{"formula": "tetragonal ordered SrHf0.5Zr0.5O3", "sg": "I4/m", "xc": "DFT (PBEsol)", "density [g/cm³]": 6.603, "mean distance to the nearest neighbour [Å]": 2.176, "lattice constant a [Å]": 5.726, "lattice constant c [Å]": 8.298, "mean distance from the Zr site to its 6 nearest neighbours [Å]": 2.085}
{"formula": "orthorhombic InB7P8", "sg": "Pmm2", "case": "at 3 GPa", "xc": "r2SCAN+D3(BJ)", "longest distance from B to its first shell of neighbours [Å]": 1.937, "change in volume [%]": -7.811}
{"formula": "monoclinic ordered LaTa0.5Nb0.5O4", "sg": "C2", "case": "-1.5% biaxial strain in the (100) plane", "xc": "r2SCAN meta-GGA", "energy relative to the unstrained cell [meV/atom]": 4.092, "mean in-plane stress, positive in tension [GPa]": -3.051}
{"formula": "rhombohedral CdBeSSe", "sg": "R3m", "xc": "r2SCAN meta-GGA", "remark": "doubtful: it includes the strain energy of another functional's geometry", "energy of formation [eV/atom]": -0.72}
{"formula": "Ge3C2S2", "sg": "P3", "xc": "AM05", "remark": "doubtful: it includes the strain energy of another functional's geometry", "energy of formation [eV/atom]": 0.51}
{"formula": "monoclinic ordered Hf0.5Ti0.5Ge0.5Si1.5", "sg": "C2", "case": "-1% uniaxial strain along [100]", "xc": "DFT (PBEsol)", "lattice constant a [Å]": 4.888, "lattice constant b [Å]": 8.451, "lattice constant c [Å]": 5.019, "density [g/cm³]": 7.023, "mean distance to the nearest neighbour [Å]": 2.594, "shortest distance from Ge to its first shell of neighbours [Å]": 2.589}
{"formula": "trigonal ordered Ge0.75Si0.25", "sg": "P3m1", "xc": "DFT (PBEsol)", "lowest optical phonon at the zone centre (negative if imaginary) [cm⁻¹]": 59.14}
{"formula": "C15 HfV2", "case": "-2% biaxial strain in the (001) plane", "xc": "DFT-LDA", "density of states within about 0.2 eV of the Fermi level [states/eV per atom]": 1.942}